- Si–H bond cleavage by H2O in the Si(GeH3)2(SiH3)–H cluster model of SiGe in aqueous solution, microsolvated by 3 additional waters, in pure water, associative channel: ωB97M-V/SMD//B3LYP-D4 (remark: this method missed its lab check) electronic complexation energy (reactant complex minus separated reactants) -24.9 kJ/mol, electronic energy of TS1 (Si–O bond formation and 2 H transfers) relative to the separated reactants 71.9 kJ/mol, E_elec rel. to isolated reactants (INT, adduct) 70.7 kJ/mol, electronic energy of the second transition state relative to the separated reactants (Si-H breaks and 2 H transfers) 104.8 kJ/mol, electronic energy ΔE of the product complex referenced to the free reactants -43.9 kJ/mol
- Rh (Fm-3m), free-standing 1.14 nm thick (100) film, 6 atomic layers, with 6.9 O atoms/nm² adsorbed in an ordered layer on the top face, 300 K, current along [011]: r2SCAN meta-GGA (remark: not checked against measurements) G_ball/W (ΔEF = -0.2 eV) 19.9 G₀/nm, G_ball/W (ΔEF = -0.1 eV) 19.8 G₀/nm, G_ball/W (ΔEF = +0.1 eV) 18.7 G₀/nm, G_ball/W (ΔEF = +0.2 eV) 19.5 G₀/nm
- a free-standing (011) film of 8 cation layers cut from polar orthorhombic (Pca21) Hf0.5Zr0.5O2, polar axis c, Hf and Zr in alternate planes, with 1 × (O replaced by N on the positive face and H⁺ added on the negative face) per 37 Å² cell: r²SCAN on r²SCAN+rVV10 geometries (remark: not checked against measurements) specific surface energy (mean of both faces, relative to the crystal and free NH3 and H2O at 0 K) 1.89 J/m², formation energy relative to bulk monoclinic P21/c and gas-phase NH3 and H2O at 0 K 606.3 meV per cation, bulk energy difference ΔE, parent phase minus monoclinic (P21/c) phase 54.6 meV per cation
- vacant O site in amorphous Ga2O3, model 3 (180 atoms/cell): r2SCAN meta-GGA (remark: a learned potential made the glass; not checked against measurements) effective long-range hopping barrier with the deepest site as energy zero, charge +2 1.50 eV
- amorphous Hf2Si2O5N2, reaction Si-O + HF → Si-F + H-O of one molecule with one Si-O bond, at one 1.63 Å bond picked as typical, with the attacked Si bonded to 1 O and 3 N, and the leaving O to 2 Si at an angle of 132° to the bond: r²SCAN on r²SCAN+rVV10 geometries (remark: the same calculation in r2SCAN+rVV10 missed its lab check on reaction energies; a learned potential made the glass; the search is unsure in glasses with a metal; the molecule splits at another bond first; the attacked bond doesn't fully break) reaction energy relative to the gas-phase molecule and the pristine glass (negative = exothermic) 0.30 eV
- tricarbonyl(2,3-dimethylbutadiene)ruthenium adsorbed on bare Ru(0001), coverage 0.99 per nm², reacted: split into RuC8H10O2 (on Ru) and CO (on Ru), 3 Ru-C bonds opened and 1 Ru-O bond formed: rev-vdW-DF2 (remark: the same calculation in r2SCAN+rVV10 missed its lab check; other products may be lower) adsorption energy with surface reaction, referenced to the gas-phase molecule (exothermic negative) -3.80 eV
- 4H-SiC(000-1) with single-bilayer steps and hydrogen passivation everywhere but the reaction site, reaction CH3* → CH2* + H* (decomposition of an adsorbed fragment; the group's H moves to a surface Si atom that is two bonds from its site) at two neighbouring atoms of a step's edge (Si-CH3 and bare Si), surface cell area 2.62 nm²: r²SCAN+rVV10 q_Bader of the reacting Si atom at the TS 2.55 e, q_Bader of the reacting C atom at the TS -0.82 e, q_Bader of the reacting H atom at the TS -0.36 e
- methylated amorphous SiO2 (a model of SiOCH), with 2.8 Si-CH3 and 1.4 OH per nm², reaction O-H* + RuCpEt(CO)2 → O-Ru(C5H5)(CO)2* + C2H6 (RuCpEt(CO)2 = dicarbonyl(cyclopentadienyl)(ethyl)ruthenium), 1.45 nm² cell, gas at 10 Pa: transition-state theory on optB88-vdW//r²SCAN+rVV10 (remark: r2SCAN+rVV10 missed its lab check on sticking probabilities; a lower path may exist; one patch of a glass that a learned potential made; the slab may have a lower form; with estimated vibrations) log10 of net reaction events per site per second at 150 °C, disregarding competing reactions -8.2, log10 of net reaction events per site per second at 250 °C, disregarding competing reactions -6.9, log10 of net reaction events per site per second at 350 °C, disregarding competing reactions -6.0, log10 of net reaction events per site per second at 450 °C, disregarding competing reactions -5.3
- bare Ir(111), C atom (in CH3; bonded to 3 H, and to Ir of the surface) of the adsorbed product of the step InMe3 → InMe2* + Me*, coverage 0.98 per nm²: r²SCAN on r²SCAN+rVV10 geometries (remark: the product may have lower forms) ground-state q_Bader(C) -0.23 e, QTAIM charge of C in the presence of the core hole, including the hole's charge -1.09 e, adsorbate's uptake of Bader electrons in response to core ionisation (overstates the charge transfer) 0.74
- SiO2-capped Si0.75Ge0.25(001) pseudomorphically strained to silicon, Si atom (bonded to 1 H at 1.47 Å, 2 Si at 2.33 Å and 1 Ge at 2.37 Å; 1.0 Å into the Si0.75Ge0.25 from the interface) in a stack: r²SCAN ΔSCF on HSE06 geometries (remark: atoms' shifts narrowly missed their lab check; one small model of the interface; the alloy is an ordered stand-in; the frozen core made Si's shifts 12% too large in test molecules) EB − ⟨EB⟩ for Si 2p (average taken inside the Si0.75Ge0.25) -0.01 eV
- wurtzite GaN, Ir interstitial (Ir_i), charge +1, atom: Ga with 3 N at 1.88 to 2.12 Å and 1 Ir at 2.29 Å, 2.3 Å from the defect: PBEsol ΔSCF on r²SCAN geometries (remark: such values missed their lab check, which had only other elements) Ga 2p core-level shift (CLS) referenced to the ideal bulk crystal 0.59 eV
- gas-phase reaction Ta(OEt)5 + H2S → Ta(OEt)4(SH) + EtOH: ωB97M(2)//PBE0-D3(BJ) (remark: not checked against measurements) heat of reaction at 298 K (ΔH, negative if exothermic) 21.5 kJ/mol